[LDA] SrHfO3 perovskite with 2 In on Hf sites and 1 oxygen vacancy per 8 f.u., lowest arrangement found, stress-free, space group Pm, pseudocubic axes a ≤ b ≤ c, single domain at 0 K and fixed strain (remark: the same calculation in r2SCAN+rVV10 missed its lab check): lowest principal static permittivity = 21.1, middle principal static permittivity = 23.7, highest principal static permittivity = 25.8
[r²SCAN+rVV10 with PBEsol's Born charges and ε∞] SrTiO3 perovskite with 2 Er on Ti sites and 1 oxygen vacancy per 8 f.u., lowest arrangement found, stress-free, space group P1, pseudocubic axes a ≤ b ≤ c, single domain at 0 K and fixed strain (remark: this method missed its lab check; the cell is polar, so this may be a frozen ferroelectric's response; omits the quantum motion that keeps real SrTiO3 non-polar): lowest principal static permittivity = 26.4, middle principal static permittivity = 33.1, highest principal static permittivity = 39.6
[GGA-PBEsol] In/V co-substituted anatase TiO2 with 1 In and 1 V on the Ti sublattice per 16 f.u., lowest arrangement found, stress-free, space group P1, the ideal anatase cell's axes a ≤ b, single domain at 0 K and fixed strain (remark: the same calculation in r2SCAN+rVV10 missed its lab check; a very soft mode makes the permittivity uncertain along one axis; the cell is polar, so this may be a frozen ferroelectric's response): lowest principal static permittivity = 28.6, middle principal static permittivity = 52.1, highest principal static permittivity = 171
[r²SCAN+rVV10 with PBEsol's Born charges and ε∞] Ti-site co-doped Ruddlesden-Popper Sr5Ti4O13 (1 Al + 1 Nb per 2-formula-unit cell), lowest arrangement found, stress-free, space group C2, the ideal Ruddlesden-Popper cell's axes a ≤ b, single domain at 0 K and fixed strain (remark: this method missed its lab check): lowest principal static permittivity = 32.4, middle principal static permittivity = 135, highest principal static permittivity = 138
[LDA] perovskite CaTiO3 with 1 K for Ca and 1 Nb for Ti per 8 formula units, one quasi-random cell, stress-free, space group P1, pseudocubic axes a ≤ b ≤ c, single domain at 0 K and fixed strain (remark: the same calculation in r2SCAN+rVV10 missed its lab check; the perovskite cell's tilts and polarity may come from its cation order; the cell is polar, so this may be a frozen ferroelectric's response; r2SCAN+rVV10 overestimates undoped CaTiO3's permittivity): lowest principal static permittivity = 109, middle principal static permittivity = 169, highest principal static permittivity = 492
[r²SCAN+rVV10 with PBEsol's Born charges and ε∞] BaZrO3 perovskite (1 Y replacing Zr, 1 H interstitial, 8-f.u. cell), lowest arrangement found, stress-free, space group P1, pseudocubic axes a ≤ b ≤ c, single domain at 0 K and fixed strain (remark: this method missed its lab check; the cell is polar, so this may be a frozen ferroelectric's response): lowest principal static permittivity = 39.5, middle principal static permittivity = 42.3, highest principal static permittivity = 52.3
[r²SCAN+rVV10 with PBEsol's Born charges and ε∞] perovskite SrZrO3 with 1 Bi for Sr and 1 Na for Sr in 8 formula units, lowest arrangement found, stress-free, space group P1, pseudocubic axes a ≤ b ≤ c, single domain at 0 K and fixed strain (remark: this method missed its lab check; functionals give different space groups; the cell is polar, so this may be a frozen ferroelectric's response; its force constants are noisier than usual): lowest principal static permittivity = 36.7, middle principal static permittivity = 41.5, highest principal static permittivity = 53.1
[r²SCAN+rVV10 with PBEsol's Born charges and ε∞] perovskite-phase BaZrO3 with 1 scandium and 1 niobium co-substituted for zirconium in every 8 formula units, lowest arrangement found, stress-free, space group C2/m, pseudocubic axes a ≤ b ≤ c, single domain at 0 K and fixed strain (remark: this method missed its lab check; its symmetry isn't settled): lowest principal static permittivity = 49.7, middle principal static permittivity = 68.6, highest principal static permittivity = 69.3